With TASK, we obtain for V_N + Cl near the Si3N4/Si(001) interface (z = 0.1 Å into Si, with z = 0 at interface 1) (remark: one site in one model; one charge is only metastable; the same calculation in HSE06 missed its lab check) a transition level above valence band of Si (+2/+1) of -0.03 eV. Calculations on S at an O vacancy near the interface of a HfO2/SiO2 stack on Si(001) (0.1 Å from the upper (001) face of Si, interface 1, into amorphous SiO2) with HSE06 (remark: one site in one model; a metastable level; the defect moves or rebonds away from this site; includes a wider rearrangement of the stack; this method missed its lab check) yield a transition level above valence band of Si (+2/+1) of 0.33 eV.